When MgTiF6 [P-31c] is calculated with DFT (r2SCAN), the a-axis lattice constant is 4.930 Å and the c lattice constant is 9.136 Å.
When Ga substituting for Zn in Pd2AgZn [P4/mmm] (25% Ga) is calculated with DFT (r2SCAN), the near-Fermi-level density of states (DOS, window half-width ≈ 0.4 eV) is 0.250 states/eV per atom.